Hg₂TiO₄ (Fddd) / r²SCAN+rVV10 / density: 8.06 g/cm³ / energy above competing phases: 76 meV/atom / cohesive energy: 4.17 eV/atom
SnMo₆Se₈ Chevrel phase, neutral Se vacancy (V_Se) / r²SCAN+rVV10 / change of the net moment by a vacancy: 0.00 μB
SrHgO₂ (R3̄m) / QSGW / least direct gap by QSGW: 6.43 eV
HfO₂:Sr with a 3-fold V_O beside the dopant (Δμ(O) = −2 eV) / VASP (PBEsol, Makov-Payne) / depth of the first electron: 0.977 eV / relaxation energy of the first electron: 0.970 eV / binding energy: 1.79 eV